First-principles data

Calculations on the (100) surface of LaRhNiSi2 (P4/nmm) (8.2 Å film) with r2SCAN yield a specific surface energy of 1.66 J/m².

With r2SCAN, we obtain for Au replacing Hg in stannite Cu2HgGeS4 (on 1 of 4 sublattice sites) a cell parameter a of 5.491 Å, a ⟨d_NN⟩ (dopant site, 4-fold coordination) of 2.486 Å and an atomic volume change ΔΩ/Ω_0 of -0.904 %.

With PBEsol, we obtain for IrGe2 (Fm-3m) an elastic stiffness c44 of 28.14 GPa, a Poisson's ratio ν_H in the Hill approximation of 0.423, a speed of sound (longitudinal, polycrystalline) of 4.194 km/s, a transverse elastic wave velocity in the polycrystal of 1.535 km/s and an elastic-constant Debye temperature T_D of 201.1 K.

With r2SCAN+D4, we obtain for neutral antisite Sr on the Cs sublattice in Cs2SrMgBi2 (P-4m2) (24-atom cell, μ_i = μ_i(pure element)) (remark: doubtful: it includes the strain energy of another functional's geometry) an energy of formation of 0.64 eV.

With HSE06, we obtain for a neutral Ge interstitial in Mn2Ga2Ge (P-3m1) (30-atom cell, μ_i = μ_i(pure element)) (remark: doubtful: it includes the strain energy of another functional's geometry) an energy of formation of 1.92 eV.

Calculations on a MoRu2Co(11-20) slab (P-6m2) (slab thickness = 4.0 Å) with WC yield a total magnetic moment per atom of 0.51 μB per atom.

With PBEsol, we obtain for Ti2IrCo (R-3m) a cell parameter a of 4.276 Å and a lattice constant c of 10.47 Å.

With r2SCAN+D3(BJ), we obtain for a neutral Nb-on-Mo antisite in NbMo2Si6 (C222) (36-atom cell) a mean density of states in a window of roughly ±0.4 eV centred on E_F of 0.263 states/eV per atom.

Calculations on Al replacing Ge in SrAgCuGe2 (I-4m2) (Al doping level: 10%) with r2SCAN yield a cell parameter a of 4.377 Å, a lattice constant c of 10.47 Å, a ⟨d_NN⟩ (dopant site, 5-fold coordination) of 2.545 Å and an atomic volume change ΔΩ/Ω_0 of 0.166 %.

Calculations on Mn replacing Mo in Ta3Mo2 (I4/mmm) (on 1 of 10 sublattice sites) with HSE06 yield a mean density of states in a window of roughly ±0.4 eV centred on E_F of 0.708 states/eV per atom.

Calculations on K2PbSeTe (P21/m) with PBEsol yield an enthalpy of formation of -0.80 eV/atom.

With HSE06, we obtain for Co5Ga (C2/m) a theoretical energy band gap of 0.00 eV.